Calculated properties

We ran r2SCAN on Fe$_{4}$TeSO$_{12}$ in Cmmm and found that its D(E) averaged from about 0.4 eV below to about 0.4 eV above E$_{F}$ is 0.259 states/eV per atom, its near-E$_{F}$ spin polarization is 23.46 % and its largest single-site spin moment (m$_{max}$) is 3.383 μ_B.

We ran r2SCAN+rVV10 on Co$_{7}$FeNi$_{8}$ in Fmmm and found that its D(E) averaged from about 0.4 eV below to about 0.4 eV above E$_{F}$ is 0.790 states/eV per atom, its near-E$_{F}$ spin polarization is -65.37 % and its largest single-site spin moment (m$_{max}$) is 3.089 μ_B.

When TaWMo$_{2}$Se$_{8}$ in Pmm2 (+1.2% biaxial strain in the (010) plane) is calculated with PBE+D3(BJ) (remark: doubtful), the D(E) averaged from about 0.4 eV below to about 0.4 eV above E$_{F}$ is 0.265 states/eV per atom.

We ran PBE on Zr$_{4}$Co$_{7}$Ge$_{6}$ in Im$\bar{3}$m (+1% uniaxial strain along [001], other dimensions held) and found that its D(E) averaged from about 0.4 eV below to about 0.4 eV above E$_{F}$ is 0.544 states/eV per atom, its E$_{strain}$ is 1.246 meV atom⁻¹ and its uniaxial tensile stress (negative in compression) is 2.744 GPa.

When Ir$_{5}$Sn$_{7}$ in I4mm is calculated with PBEsol (remark: doubtful), the D(E) averaged from about 0.4 eV below to about 0.4 eV above E$_{F}$ is 0.373 states/eV per atom.

We ran LDA on In$_{2}$Al$_{4}$NSb$_{5}$ in P3m1 and found that its D(E) averaged from about 0.4 eV below to about 0.4 eV above E$_{F}$ is 0.144 states/eV per atom.

We ran optB88-vdW on VFe$_{6}$Co$_{5}$ in Cmmm (remark: doubtful) and found that its D(E) averaged from about 0.4 eV below to about 0.4 eV above E$_{F}$ is 0.904 states/eV per atom, its near-E$_{F}$ spin polarization is -49.95 % and its largest single-site spin moment (m$_{max}$) is 2.710 μ_B.

We ran PBEsol on ZrTaTi$_{6}$Si$_{8}$ in Pmm2 (at 8 GPa) and found that its D(E) averaged from about 0.4 eV below to about 0.4 eV above E$_{F}$ is 0.553 states/eV per atom.

When cubic CuCr$_{2}$O$_{4}$ is calculated with PBE (remark: doubtful), the D(E) averaged from about 0.4 eV below to about 0.4 eV above E$_{F}$ is 0.514 states/eV per atom and the near-E$_{F}$ spin polarization is 98.71 %.

When HfTaNbZrO$_{8}$ in Cmm2 (+3% uniaxial strain along [100]) is calculated with revPBE (remark: doubtful), the D(E) averaged from about 0.4 eV below to about 0.4 eV above E$_{F}$ is 0.491 states/eV per atom.

When TiCo6Ge6 in P6/mmm (-4.5% biaxial strain in the (0001) plane, other dimensions held) is calculated with LDA, the D(E) averaged from about 0.4 eV below to about 0.4 eV above E$_{F}$ is 0.727 states/eV per atom.

We ran PBE on Ta2NbC3 in C2/c and found that its D(E) averaged from about 0.4 eV below to about 0.4 eV above E$_{F}$ is 0.338 states/eV per atom and its energy difference ΔE with respect to the Immm ordered configuration is 0.403 meV atom⁻¹.

When CrPd3Co2O6 in C2/m (+1.5% biaxial strain in the (001) plane, other dimensions held) is calculated with PBEsol, the D(E) averaged from about 0.4 eV below to about 0.4 eV above E$_{F}$ is 0.384 states/eV per atom, the near-E$_{F}$ spin polarization is 15.42 %, the largest single-site spin moment (m$_{max}$) is 2.195 μ_B, the E$_{strain}$ is 6.038 meV atom⁻¹ and the average in-plane normal stress (+ tensile, − compressive) is 6.026 GPa.

When Pt$_{2}$NiAg$_{2}$Cu$_{7}$ in Pmmm is calculated with PBE (remark: doubtful), the D(E) averaged from about 0.4 eV below to about 0.4 eV above E$_{F}$ is 0.471 states/eV per atom.

When CuIn2O4 in Fd-3m is calculated with PBEsol, the D(E) averaged from about 0.4 eV below to about 0.4 eV above E$_{F}$ is 0.488 states/eV per atom, the near-E$_{F}$ spin polarization is -74.09 % and the largest single-site spin moment (m$_{max}$) is 0.594 μ_B.

We ran PBEsol on Hf3Zr3CN5 in P2/m and found that its D(E) averaged from about 0.4 eV below to about 0.4 eV above E$_{F}$ is 0.293 states/eV per atom.